| Crystal | Symmetry | System | Method | Remark | Result |
|---|---|---|---|---|---|
| bare Mo(110) | - | O atom (in OH; bonded to H, and to 3 Mo of the surface) of reacted H2O (split into OH (on Mo) and H (on Mo)), coverage 0.89 per nm² | PBEsol ΔSCF on r²SCAN+rVV10 geometries | not checked against measurements; other products may be lower | O 1s binding energy shift relative to O bonded to 2 H in gas-phase H₂O, with the work function of the adsorbate-free surface added -2.65 eV |
| CO adsorbed on dried amorphous SiO2, with strained, exposed Si and 1.4 free OH per nm² | - | coverage 0.69 per nm², intact | r²SCAN+rVV10 | one small patch, and a learned potential made the glass; the surface is metastable, as it has a lower form; at best metastable, as a reacted form is lower in r2SCAN+rVV10 | net QTAIM charge of the adsorbate 0.02 e; shift in the local vacuum level above the surface upon adsorption 0.03 eV |
| RhAl | Pm-3m | free-standing 0.8 nm diameter [110] nanowire, 16 atoms per repeat, as Al8Rh8 | RPBE on rescaled r²SCAN geometries | - | electronic density of states at the Fermi energy, N(EF) 0.400 states/(eV atom) |
| gas-phase reaction SiH3(Me-amd) → SiH2(Me-amd) + H | - | Me-amd: N,N'-dimethylacetamidinato | r²SCAN-D4//PBE0-D3(BJ) | - | BDE_298 357.1 kJ/mol |